Simulation summary

rhombohedral bismuth(III) sulfide (space group R-3m)
functional: HSE06 + spin-orbit coupling
undoped electrical conductivity over relaxation time along the a axis at 300 K: 9.9e-06 ×10¹⁸ per Ω m s
undoped electrical conductivity over relaxation time along the a axis at 600 K: 0.014 ×10¹⁸ per Ω m s
undoped electrical conductivity over relaxation time along the a axis at 900 K: 0.23 ×10¹⁸ per Ω m s
c-axis electrical conductivity per relaxation time σ/τ of the undoped material at 300 K: 2.6e-06 ×10¹⁸ per Ω m s
c-axis electrical conductivity per relaxation time σ/τ of the undoped material at 600 K: 0.0037 ×10¹⁸ per Ω m s
c-axis electrical conductivity per relaxation time σ/τ of the undoped material at 900 K: 0.056 ×10¹⁸ per Ω m s

monoclinic WScCa2O6 (space group C2/m)
functional: r2SCAN+U
remark: has imaginary modes; without LO-TO splitting
highest phonon wavenumber at q = 0 (without LO–TO splitting): 821 1/cm

ferroelectric barium monoaluminate
functional: r²SCAN
vibrational Helmholtz energy A_vib at 50 K: 77 meV per atom
vibrational Helmholtz energy A_vib at 100 K: 75 meV per atom
vibrational Helmholtz energy A_vib at 200 K: 64 meV per atom
vibrational Helmholtz energy A_vib at 298 K: 47 meV per atom
vibrational Helmholtz energy A_vib at 600 K: -39 meV per atom
vibrational Helmholtz energy A_vib at 1000 K: -206 meV per atom

α-iron tetraphosphide (space group P21/c)
functional: r²SCAN
vibrational Helmholtz energy A_vib at 50 K: 63 meV per atom
vibrational Helmholtz energy A_vib at 100 K: 63 meV per atom
vibrational Helmholtz energy A_vib at 200 K: 56 meV per atom
vibrational Helmholtz energy A_vib at 298 K: 43 meV per atom
vibrational Helmholtz energy A_vib at 600 K: -37 meV per atom
vibrational Helmholtz energy A_vib at 1000 K: -198 meV per atom

tetragonal Au2SrS2 (space group I41/amd)
functional: r2SCAN and r2SCAN+rVV10
max. polar LO freq.: 372 1/cm

YSiTe3 (space group P-31m), at 600 K
functional: r2SCAN+rVV10
median mean free path Λ of thermal energy carriers: 25 nm
median group speed of heat-conducting phonon modes: 1.7 km s⁻¹
τ_median of heat-conducting phonons: 12 ps

orthorhombic TiNa2Cl4 (space group Pbam)
functional: r2SCAN+U
nearest-neighbour Ti–Cl distance: 2.55 Å
nearest-neighbour Na–Cl distance: 2.80 Å

triclinic AlGaMgTeSe3 (space group P1)
functional: r2SCAN+rVV10 and r2SCAN
ν of the strongest IR band: 280 1/cm
intensity of the strongest IR band: 322 km/mol
total infrared absorption intensity: 1961 km/mol
max. polar LO freq.: 381 1/cm